Calculated properties

## Cu2HgSiTe2S2(110) surface [C2, monoclinic]
r2SCAN results
remark: may be polar
surface energy: 0.40 J/m²

## AlAsO4 [P21/c]
HSE06 results
calculated E_gap: 3.96 eV

## Mg5Zn4O9 [Cmc2_1, orthorhombic]
r2SCAN results
ρ_calc: 4.12 g/cm^3
formation energy with respect to competing phases: 59 meV/atom
atomization energy per atom: 4.54 eV per atom

## TlScO2(OH)2(100) surface [Pm, monoclinic]
r2SCAN+rVV10 results
remark: may be polar
surface energy: 0.96 J/m²

## Sc16Ge11Te [P-4], compare: mixture
LDA results
calculated LDA band gap: 0.00 eV

## monoclinic barium orthotitanate(010) surface
r2SCAN results
VBM depth below vacuum: 4.55 eV

## LaC7 [C2/m, monoclinic]
r2SCAN+D4 results
V/N: 11.1 Å³ per atom

## Pt2NiGa [Fmmm, orthorhombic]
r2SCAN results
maximum magnetic moment on an individual atom: 0.68 μB
saturation magnetisation μ_0M_s: 0.18 T
magnitude of the spin polarization at the Fermi level: 54 %
energy gain of the FM state over the most stable alternative spin configuration: 14 meV per magnetic atom

## La2AlRuO6 [P2_1/c, monoclinic]
r2SCAN results
V/N: 11.7 Å³ per atom

## Mg3GeN(100) surface [Pm-3m, cubic], slab: large
r2SCAN results
adsorption energy E_ads of Cl at the r2SCAN level: -2.10 eV

## LiCu3Zr2O6 [P6_3/mcm, hexagonal]
the study of doping limits (r2SCAN, against HSE06's band edges) results
p-type pinning level E_pin − E_VBM: 0.61 eV

## LaNb3O9 [P6_3/m, hexagonal]
HSE06 results
calculated min. direct gap: 5.06 eV